Calculated properties

crystal; system; functional; remark; minimum He ion energy needed to transfer the threshold recoil energy [eV]; minimum Ne ion energy needed to transfer the threshold recoil energy [eV]; minimum Ar ion energy needed to transfer the threshold recoil energy [eV]; minimum Kr ion energy needed to transfer the threshold recoil energy [eV]; minimum Xe ion energy needed to transfer the threshold recoil energy [eV]; threshold electron energy for knock-on ejection [keV]
bare monoclinic ZrO₂(001) in a rearranged form; recoil ejection of O from the surface, kick along the outward normal to the O atom, which has 3 O-Zr bonds to the surface and lies 1.62 Å below the highest atom, 1.07 nm² cell at 0 K; r²SCAN molecular dynamics; "not checked against measurements; from the kinematics of one elastic head-on hit from behind, so not a sputtering threshold"; 18.9; 12.3; 14.8; 22.5; 31.3; 81.8
Si₀.₅Ge₀.₅(100) (2×1), H-capped on every dimer atom, with 4.9 nm⁻² of the H exchanged for Cl; recoil ejection of Cl from the surface, kick along the outward normal to the Cl atom, which has 1 Cl-Ge bond to the surface and is outermost, 1.22 nm² cell at 0 K; r²SCAN molecular dynamics; "not checked against measurements; from the kinematics of one elastic head-on hit from behind, so not a sputtering threshold"; 10.7; 4.23; 3.93; 4.69; 5.85; 59.8